First-principles data

crystal, system, method, remark, greatest recoil energy of any of the slab's O atoms [eV], greatest recoil energy of any of the slab's Hf atoms [eV], greatest recoil energy of any of the slab's F atoms [eV]
"fluorinated monoclinic HfO2(-111), with 18.3 F per nm², after 4.6 exchanges per nm² of O for 2 F", "one impact of a neutral 25 eV Ar atom, incident along the normal, aimed at a point 0.1 Å from the highest Hf atom, on a line that passes 1.35 Å from F 1.2 Å above the top and 1.67 Å from F 1.0 Å above the top, slab at 0 K", r²SCAN molecular dynamics, "the total energy wasn't well conserved; one trajectory, not a mean", 0.42, 6.07, 4.98